Ga(NMe2)3 adsorbed on hydroxylated wurtzite ZnO(0001), with 5.6 bridging OH per nm², coverage 0.92 per nm², intact; r2SCAN+rVV10 (remark: the slab has an unscreened polarization field; a bond of the surface opens); length of the shortest adsorbate-to-surface N-Zn bond: 2.07 Å; length of the shortest adsorbate-to-surface Ga-O bond: 1.85 Å; largest adsorption-induced change in Ga-N bond length: 0.151 Å; largest adsorption-induced change in C-N bond length: 0.031 Å